wurtzite GaN, P-Mn pair (P$_\text{N}$–Mn$_\text{Ga}$), charge 0, spin 2, about C3v symmetry, nucleus: Ga with 4 N at 1.93 to 1.98 Å, 2.86 Å from the atom with the most spin, mean of 3 alike
functional: DD-PBE0 on HSE06 geometries
remark: the isotropic part lacks core polarization
Fermi contact term for ⁶⁹Ga: 6.69 MHz
Ga-69 dipolar hyperfine constant A$_{dip}$ (A∥ = A$_{iso}$ + 2A_dip): 0.68 MHz

β-Ga$_{2}$O$_{3}$ [C2/m, no. 12], Zn-Ge pair (Zn$_\text{Ga}$–Ge$_\text{Ga}$), charge +1, spin 1/2, on the Ga site with 4 O at a mean 1.84 Å and the Ga site with 4 O at a mean 1.84 Å, about C1 symmetry, nucleus: Ga with 6 O at 1.93 to 2.07 Å, 2.03 Å from the atom with the most spin
functional: r²SCAN on HSE06 geometries
remark: the isotropic part lacks core polarization; in a test radical the isotropic part was over 25% off the all-electron value
Fermi contact term for ⁶⁹Ga: -48.5 MHz
Ga-69 dipolar hyperfine constant A$_{dip}$ (A∥ = A$_{iso}$ + 2A_dip): -0.42 MHz

InGaZnO$_{4}$ [P2/m, no. 10], Mg-Li pair (Mg$_\text{Zn}$–Li$_\text{Zn}$), Ga and Zn ordered in rows, charge 0, spin 1/2, about C1 symmetry, nucleus: Ga with 5 O at 1.87 to 2.11 Å, 1.91 Å from the atom with the most spin
functional: r²SCAN on HSE06 geometries
remark: the isotropic part lacks core polarization; in a test radical the isotropic part was over 25% off the all-electron value
Fermi contact term for ⁶⁹Ga: -79.0 MHz
Ga-69 dipolar hyperfine constant A$_{dip}$ (A∥ = A$_{iso}$ + 2A_dip): -1.34 MHz